First-principles data

Compound, System, Method, Remark, Result
surface step BH3* + F* → BH2* + HF* on the (321) face of molybdenum, -, harmonic transition-state theory on RPBE//rev-vdW-DF2, -, "lg(kf/s⁻¹) at 200 °C, site-normalised, unit coverages -4.5; lg(kf/s⁻¹) at 300 °C, site-normalised, unit coverages -1.4; lg(kf/s⁻¹) at 400 °C, site-normalised, unit coverages 0.8; common logarithm of the rate constant of the back reaction in s⁻¹ per site, at 300 °C and unit coverages 10.0"
CH4* → CH3* + H* on Ru(10-15), -, harmonic transition-state theory on RPBE//rev-vdW-DF2, -, "log10 of the forward rate constant in s⁻¹ at 200 °C 6.3; log10 of the forward rate constant in s⁻¹ at 300 °C 7.3; log10 of the forward rate constant in s⁻¹ at 400 °C 8.0; common logarithm of the rate constant of the back reaction in s⁻¹ per site, at 300 °C and unit coverages 4.3; common logarithm of the reaction probability per molecule striking the surface from the gas at 300 °C -7.5"
reaction Rh(MeCp)* + O* → Rh* + cyclo[C(CH3)(O)CHCHCHCH]* on Rh(111), -, harmonic transition-state theory on RPBE//rev-vdW-DF2, "the saddle is only one stage's, and another may be higher; a much lower path may exist; DFT didn't follow the whole path", "lg(kf/s⁻¹) at 200 °C, site-normalised, unit coverages -14.9; lg(kf/s⁻¹) at 300 °C, site-normalised, unit coverages -10.1; lg(kf/s⁻¹) at 400 °C, site-normalised, unit coverages -6.8; common logarithm of the rate constant of the back reaction in s⁻¹ per site, at 300 °C and unit coverages 5.7"
reaction Ir(EtCp)(cod)* → Ir(cyclo[CCH2CH2CHCHCH2CH2CH])(EtCp)* + H* on Ir(111) precovered with 3.7 NH per nm², "1.61 nm² cell, cod: 1,5-cyclooctadiene", harmonic transition-state theory on RPBE//rev-vdW-DF2, "the search may have missed a lower arrangement of the layer; may be too fast, as any rise to the separated fragments isn't counted; the reactant is unbound in this method, so this means little", log10 of the forward rate constant in s⁻¹ at 200 °C 0.3; log10 of the forward rate constant in s⁻¹ at 300 °C 2.5; log10 of the forward rate constant in s⁻¹ at 400 °C 4.1
the reaction Al(CH2CHCH2)I* → Al(CH2CHCH2)* + I* on Al/Rh-terminated RhAl(110), -, harmonic transition-state theory on RPBE//rev-vdW-DF2, DFT didn't follow the whole path, "log10 of the forward rate constant in s⁻¹ at 200 °C 12.5; log10 of the forward rate constant in s⁻¹ at 300 °C 12.6; log10 of the forward rate constant in s⁻¹ at 400 °C 12.6; common logarithm of the rate constant of the back reaction in s⁻¹ per site, at 300 °C and unit coverages 6.6"
SiH2OH(ads) → SiH2(ads) + OH(ads) on hexagonal MoSi2(10-11) (Si termination), -, harmonic transition-state theory on rev-vdW-DF2, this method missed its lab check on barriers; the surface itself rearranges, log10 of the forward rate constant in s⁻¹ at 200 °C 11.3; log10 of the forward rate constant in s⁻¹ at 300 °C 11.7; log10 of the forward rate constant in s⁻¹ at 400 °C 12.0
reaction Ti(CH3)* → Ti* + CH3* on Si-terminated C49-TiSi2(021) (axes a < c < b), -, harmonic transition-state theory on optB88-vdW//rev-vdW-DF2, the same calculation in rev-vdW-DF2 missed its lab check on barriers, "log10 of the forward rate constant in s⁻¹ at 200 °C 0.9; log10 of the forward rate constant in s⁻¹ at 300 °C 3.0; log10 of the forward rate constant in s⁻¹ at 400 °C 4.4; common logarithm of the rate constant of the back reaction in s⁻¹ per site, at 300 °C and unit coverages 0.6"
NH2NH* dissociation to NH2* + NH* on β-Mo2N(001) (Mo/N termination), -, harmonic transition-state theory on rev-vdW-DF2, this method missed its lab check on barriers, "log10 of the forward rate constant in s⁻¹ at 200 °C 8.1; log10 of the forward rate constant in s⁻¹ at 300 °C 9.1; log10 of the forward rate constant in s⁻¹ at 400 °C 9.8; common logarithm of the rate constant of the back reaction in s⁻¹ per site, at 300 °C and unit coverages -8.1"
scission of Al(CH3)ClI* into Al(CH3)I* and Cl* on γ-TiAl(110) terminated by Al, -, harmonic transition-state theory on optB88-vdW//rev-vdW-DF2, the same calculation in rev-vdW-DF2 missed its lab check on barriers, "log10 of the forward rate constant in s⁻¹ at 200 °C 10.6; log10 of the forward rate constant in s⁻¹ at 300 °C 11.0; log10 of the forward rate constant in s⁻¹ at 400 °C 11.3; common logarithm of the rate constant of the back reaction in s⁻¹ per site, at 300 °C and unit coverages 12.2; common logarithm of the reaction probability per molecule striking the surface from the gas at 300 °C 0.0"
CCOH* → CCO* + H* on Cu(111), -, harmonic transition-state theory on r²SCAN+rVV10//rev-vdW-DF2, the same calculation in rev-vdW-DF2 missed its lab check on barriers, "log10 of the forward rate constant in s⁻¹ at 200 °C 8.1; log10 of the forward rate constant in s⁻¹ at 300 °C 8.9; log10 of the forward rate constant in s⁻¹ at 400 °C 9.6; common logarithm of the rate constant of the back reaction in s⁻¹ per site, at 300 °C and unit coverages -1.7"
dissociation of adsorbed HCl into adsorbed Cl and H on Al-terminated θ-CuAl2(001), -, harmonic transition-state theory on optB88-vdW//rev-vdW-DF2, the same calculation in rev-vdW-DF2 missed its lab check on barriers, "log10 of the forward rate constant in s⁻¹ at 200 °C 11.9; log10 of the forward rate constant in s⁻¹ at 300 °C 11.9; log10 of the forward rate constant in s⁻¹ at 400 °C 11.9; common logarithm of the rate constant of the back reaction in s⁻¹ per site, at 300 °C and unit coverages -1.7; common logarithm of the reaction probability per molecule striking the surface from the gas at 300 °C -0.4"
SiH3SiH2* → SiH3* + SiH2* on Ni(111), -, harmonic transition-state theory on rev-vdW-DF2, "this method missed its lab check on barriers; the path may rise further; a lower path, on which other bonds change too, may exist; only an estimate, as no saddle converged; further bonds break past the saddle", "log10 of the forward rate constant in s⁻¹ at 200 °C 7.2; log10 of the forward rate constant in s⁻¹ at 300 °C 8.0; log10 of the forward rate constant in s⁻¹ at 400 °C 8.6; common logarithm of the rate constant of the back reaction in s⁻¹ per site, at 300 °C and unit coverages -2.4"